{"formula": "the gas-phase reaction SiMe2(NMe2)2 → SiHMe2(NMe2) + MeN=CH2", "xc": "PBE0-D3(BJ)", "remark": "not checked against measurements", "ΔH^‡(298 K), single step [kJ/mol]": 317.9, "one-step activation entropy at 298 K and 1 bar [J/(mol K)]": -9}